Compound	Case	Theory	Shortest bond from adsorbate Mo to surface Si [Å]	Shortest bond from adsorbate Mo to surface Mo [Å]	Shortest bond from adsorbate I to surface Si [Å]	Shortest bond from adsorbate I to surface Mo [Å]	Longest Mo-I bond length within the adsorbate [Å]
MoI4(ads) on Mo3Si(110) with Si termination and a precoverage of 8.9 Si/nm²	supercell area of 1.35 nm²	rev-vdW-DF2	2.48	3.33	2.70	2.93	3.00